Simulation summary

compound  theory  remark  thermodynamic threshold energy at 0 K [eV]
gas-phase ion-pair formation e⁻ + W(vinyl)F5 → W(vinyl)F4⁺ + F⁻ + e⁻  r2SCAN-D4//ωB97X-D3(BJ)  not checked against measurements  9.20
gas-phase dissociative electron attachment e⁻ + BMe(NH3) → B(NH3)⁻ (as loosely held pieces) + CH3  ωB97M-V//ωB97X-D3(BJ)  not checked against measurements  0.06
the gas-phase dissociative electron attachment e⁻ + InH3(SMe2) → InH2(SMe2) + H⁻  PBE0-D3(BJ)//ωB97X-D3(BJ)  not checked against measurements  2.42
gas-phase dissociative electron attachment e⁻ + GaMe2(NEtMe) → GaMe(NEtMe) + CH3⁻  B2GP-PLYP-D3(BJ)//ωB97X-D3(BJ)  not checked against measurements  3.28